| Crystal | Space group | Case | Theory | Remark | Result | experiment |
|---|---|---|---|---|---|---|
| α-titanium (0001) surface | P6<sub>3</sub>/mmc | slab thickness = 20.9 Å | PBEsol | - | work function 4.52 eV | work function = 4.45 eV (hcp, (0001) face) |
| orthorhombic NaO<sub>4</sub>Cl | - | neutral missing O atom (site 2 of 2), supercell of 36 atoms | PBEsol | - | mean outward shift of the defect site's first shell of neighbours -0.202 Å; largest shift of a host atom 0.416 Å | - |
| orthorhombic MgCaAsI | Pmm2 | - | B3LYP | - | calculated widest gap near the Fermi level 2.357 eV; calculated gap between filled and empty levels 2.357 eV | - |
| CuAu-ordered GaAs<sub>0.5</sub>P<sub>0.5</sub> | P-4m2 | - | PBE+D3(BJ) | - | volume 21.9 Å³ per atom | - |
| hexagonal La<sub>2</sub>SSe<sub>2</sub> (11-20) surface | P-6m2 | slab thickness = 7.0 Å | PBEsol | doubtful: it includes the strain energy of another functional's geometry | surface energy 0.57 J/m² | - |
| Mo4SSeTe6 | - | neutral Te-site vacancy (V_Te) (site 3 of 6) in a sheet, 24-site supercell | r2SCAN | - | density of states within about 0.4 eV of the Fermi level 0.336 states/eV per atom | - |
| indium(III) arsenide | - | (110) thin film, thickness ≈ 9 Å, N substituted for the outermost As | PBE | - | ionization energy 4.81 eV | - |
| monoclinic Ge<sub>4</sub>S<sub>2</sub>SeTe | Cm | - | HSE06@PBE | - | calculated smallest direct gap 0.604 eV | - |
| FeNiB2 | - | (010) film, about 9 Å thick (on the ordered crystal's own axes), with Mn for the outermost Fe | PBEsol | - | work function 5.09 eV | - |
| monoclinic BiCs<sub>2</sub>SbO<sub>4</sub> | C2 | N substituting for O (next to 1 Sb), 12.5% N-doped | rSCAN | - | net spin moment of the cell 1 μB; largest spin moment on one atom 0.353 μB | - |
| rhombohedral Sb<sub>2</sub>SeTe<sub>2</sub> | R3m | two-dimensional crystal, layer count 3 | HSE06@PBE | doubtful | electron affinity 3.96 eV | - |
| MnNiP | P-62m | neutral P-on-Mn antisite, 27-atom cell | PBE | - | mean outward shift of the defect site's first shell of neighbours 0.031 Å; largest shift of a host atom 0.389 Å | - |
| Zn6SSe5 | Cm | - | PBE | doubtful | static dielectric constant 10.6 | - |
| pyrite-type HAlO<sub>2</sub> (001) surface | - | slab thickness = 4.8 Å | HSE06@PBE | - | electron affinity 2.07 eV | - |
| hexagonal CdAg<sub>3</sub> (0001) surface | P6<sub>3</sub>/mmc | slab thickness = 9.6 Å | r2SCAN | - | work function 4.57 eV | - |
| SiGe | P3m1 | neutral Si interstitial, 36-atom cell | PBE | - | largest shift of a host atom 2.490 Å | - |